Simulation summary

Q: What does GGA-PBEsol give for ordered CaMgSe0.5S1.5 [Amm2, #38]?
A: The E_f is -1.70 eV per atom.

Q: What does RPA@r2SCAN give for sodium silver telluride (NaAgTe) [F-43m, #216]?
A: The E_f is -0.60 eV per atom.